Simulation summary

Calculations on the substitutional Mo-Cl pair (both on Cu sites) in Cu (copper) (Fm-3m) (108-site supercell, 3.96 Å apart, on lattice sites 3.57 Å apart, sharing no host neighbours) with RPBE on rescaled r²SCAN geometries (remark: the same calculation in r2SCAN missed its lab check on indium's pairs in Cu and Ag) yield a binding energy E_b (positive values indicate an attractive interaction) of -0.083 eV.

With RPBE on r²SCAN+rVV10 geometries, we obtain for one Pd atom on free-standing monolayer h-BN with a four-atom hole (one N and its three neighbours) (remark: the same calculation in r2SCAN+rVV10 missed its lab check) a binding energy at the global-minimum site with respect to the free atom, positive if bound of 3.76 eV and an energy at the most stable site relative to an adatom on the pristine sheet of -3.28 eV.

Calculations on the Si-N pair (Si on Al's site and interstitial N) in Al (Fm-3m) (108-site supercell, 4.37 Å apart, sharing 1 host neighbour, N beside 4 Al) with RPBE on rescaled r²SCAN geometries (remark: not checked against measurements; takes r2SCAN's k-mesh correction, which is too large for this functional) yield a binding energy E_b (positive values indicate an attractive interaction) of -0.018 eV.

With r²SCAN+rVV10, we obtain for Ni adatom on a free-standing 1H-WS2 monolayer with a V_S2 column vacancy (top and bottom S of the same column missing) (remark: this method missed its lab check) a binding energy at the global-minimum site with respect to the free atom, positive if bound of 3.97 eV, an energy at the top of the pass-through barrier, relative to the atom far from the sheet of -1.27 eV, an energy relative to bulk Ni at its deepest site of 0.87 eV, an energy at the through-sheet saddle point with respect to bulk nickel of 3.58 eV, an energy at the most stable site relative to an adatom on the pristine sheet of -0.98 eV and a transition-state energy for passing through the sheet, relative to an adatom on the pristine sheet of 1.72 eV.